Simulation summary

When an O atom (bonded to 2 Ga and 1 Zn; 2.86 Å from the defect) at an O vacancy holding one H (charge +1; as H on metal; the missing O was bonded to 1 In, 1 Ga and 1 Zn; nearest metals Ga at 1.8 Å, Zn at 2.1 Å, In at 2.4 Å, Zn at 3.0 Å and Ga at 3.5 Å) in non-crystalline InGaZnO4 is calculated with r2SCAN (remark: such values missed their lab check; a learned potential made the glass; includes a lasting rearrangement of the glass), the quadrupole coupling C_Q of ¹⁷O is 4.71 MHz and the field-gradient asymmetry η is 0.48.